BaZr0.25Ti0.75O3/KTaO3 on KTaO3(001) was studied in a dielectric-dependent hybrid+SOC, where its valence band offset (BaZr0.25Ti0.75O3 relative to KTaO3) equals 0.166 eV, its computed bandgap of BaZr0.25Ti0.75O3 equals 3.459 eV and its computed bandgap of KTaO3 equals 3.775 eV.

the interface of LaScO3 with PbSnO3 grown on PrScO3(001) was studied in a dielectric-dependent hybrid+SOC, where its valence band offset (LaScO3 relative to PbSnO3) equals -0.675 eV, its computed bandgap of LaScO3 equals 6.182 eV and its computed bandgap of PbSnO3 equals 3.028 eV.

Within a dielectric-dependent hybrid+SOC, the interface of KTaO3 with NaTa0.25Nb0.75O3 grown on KTaO3(001) is found to have a valence band offset (KTaO3 relative to NaTa0.25Nb0.75O3) of -0.212 eV, a computed bandgap of KTaO3 of 3.775 eV and a computed bandgap of NaTa0.25Nb0.75O3 of 3.221 eV.

the interface of AlGaN (43.75% Al) with AlGaN (18.75% Al) grown on GaN(0001) was studied in HSE06+SOC (remark: this method failed a lab check: barrier for holes), where its valence band offset (Al0.4375Ga0.5625N relative to Al0.1875Ga0.8125N) equals -0.142 eV.